{"formula": "the reaction SiCl* + H* → HCl* + Si* on Si-terminated tetragonal MoSi2(112) precovered with 7.3 Si per nm²", "case": "1.24 nm² cell", "xc": "optB88-vdW//rev-vdW-DF2", "remark": "not checked against measurements; the surface itself rearranges; the layer rearranges into a lower form than its reference; the search may have missed a lower arrangement of the layer", "reaction energy (each species adsorbed separately) [eV]": 1.55}
{"formula": "hydrolytic Si–N bond scission by H3O⁺ in aqueous acid for silicon oxynitride modeled as the Si(OSiH3)(NH2)2-NHSiH3 cluster", "case": "associative attack at 1 molar etchant, with 3 more water molecules included explicitly", "xc": "ωB97M-V/C-PCM//B3LYP-D4", "remark": "this method missed its lab check; the change with temperature is unreliable; probably overstates the barrier, as another protonated group would leave first; ωB97M-V's Si-N barriers are far below those from measured etch rates", "log10 of the Eyring rate per bond in s⁻¹ (80 °C, 1 mol/L of etchant)": 3.8, "log10 of the Eyring rate per bond in s⁻¹ (160 °C, 1 mol/L of etchant)": 5.1}
{"formula": "I + Tl system (two neutral atoms in free space)", "case": "collision treated classically, repulsive wall only, lowest state found, as a function of relative translational energy", "xc": "scalar-relativistic CCSD(T)", "remark": "not checked against measurements", "momentum-transfer cross section (at 100 eV) [Å²]": 6.13, "momentum-transfer cross section (at 300 eV) [Å²]": 4.03, "momentum-transfer cross section (at 1000 eV) [Å²]": 2.36, "momentum-transfer cross section (at 3000 eV) [Å²]": 1.31}
{"formula": "chlorine incorporated in place of oxygen in an amorphous oxide of In, Ga and Zn in the atomic ratio 1:1:2", "case": "O site with nearest neighbors before doping at 1.94 and 2.00 Å (Zn), 2.12 Å (In) and 2.14 Å (Ga), E_C − E_F = 0, energies referred to ½Cl2 and ½O2", "xc": "DD-PBE0", "remark": "a learned potential made the glass; not checked against measurements; one site in one model", "formation energy (charge +1) [eV]": 2.45}
{"formula": "silver at the (10-12)[1-210] symmetric tilt grain boundary in hcp ruthenium", "case": "solute coverage of one atom per 0.69 nm²", "xc": "r2SCAN", "remark": "only its sign was checked against measurements", "Rice-Wang change in the work of separation per solute atom (negative if embrittling) (solute left where the cleavage finds it) [eV]": -0.41, "change in the work of separation per area (solute left where the cleavage finds it) [J/m²]": -0.10}
{"formula": "single Ru adatom on Mo-substituted Ta(110) (Mo in 1/4 of the top layer)", "xc": "r2SCAN+rVV10", "remark": "the added element's arrangement is assumed", "distance to the nearest Ta atom (at the easiest hop's saddle) [Å]": 2.34, "height above the clean surface's outermost atom (at the easiest hop's saddle) [Å]": 1.77, "Bader charge (at the easiest hop's saddle) [e]": -0.83, "magnitude of its Hirshfeld spin moment (at the easiest hop's saddle) [μB]": 0.00}
{"formula": "second intermediate in the aqueous cleavage of the Si-O bond of SiH2(SiH3)-OH (a cluster model of silicon) by HF", "case": "3 further explicit waters, etchant at 1 mol/L, associative path; at this point: adduct", "xc": "ωB97M-V/SMD//B3LYP-D4", "Si-O Wiberg bond order (bond to the leaving group)": 0.24, "intrinsic atomic orbital charge on the central Si [e]": 0.90, "intrinsic atomic orbital charge on the leaving O [e]": -0.75, "Si-F Wiberg bond order (new bond)": 0.50}
{"formula": "WCl5", "sg": "C2/m", "xc": "optB88-vdW//rev-vdW-DF2", "remark": "open d shells are described poorly without a U; only collinear orders in a small cell were searched", "net magnetic moment per formula unit [μB]": 0.66, "largest atomic moment [μB]": 0.69}
{"formula": "gas-phase dissociative ionization e⁻ + iPrCp → C8H10⁺ (SMILES CC(C)C1=CC=C[C]1) (rearranged) + H + 2 e⁻", "case": "parent molecule: isopropylcyclopentadienyl radical", "xc": "r2SCAN-D4//ωB97X-D3(BJ)", "remark": "not checked against measurements", "thermochemical threshold energy at 0 K [eV]": 11.83}
{"formula": "the aqueous cleavage of the Si-N bond of Si(NH2)2(OH)-NHSiH3 (a cluster model of silicon nitride) by two HF", "case": "3 further explicit waters, etchant at 1 mol/L, its parts already together, associative path", "xc": "PBE0-D3(BJ)/SMD//B3LYP-D4", "remark": "this method missed its lab check; the change with temperature is unreliable; probably overstates the barrier, as another protonated group would leave first; ωB97M-V's Si-N barriers are far below those from measured etch rates", "log10 of the Eyring rate per bond in s⁻¹ (80 °C, 1 mol/L of preassociated etchant)": 5.5}
{"formula": "InGaZnO4", "sg": "P2/m", "case": "interstitial N, with its cations ordered, net spin 0 μB at charge +5 and 1 μB at charge +4", "xc": "r2SCAN", "remark": "one charge is never the lowest (negative U); an unsure charge correction; one charge would lose its carrier to a band; such values missed their lab check", "effective phonon energy (charge +5, along the +5/+4 configuration coordinate) [meV]": 23, "relaxation energy (charge +4, from the geometry of charge +5) [eV]": 1.48, "Huang Rhys factor (charge +4, from the geometry of charge +5)": 54, "effective phonon energy (charge +4, along the +5/+4 configuration coordinate) [meV]": 24}
{"formula": "gas-phase dissociative ionization e⁻ + GeF4(thf) → GeF3(thf)⁺ + F + 2 e⁻", "case": "thf: tetrahydrofuran", "xc": "B2GP-PLYP-D3(BJ)//ωB97X-D3(BJ)", "remark": "not checked against measurements", "thermochemical threshold energy at 0 K [eV]": 11.83}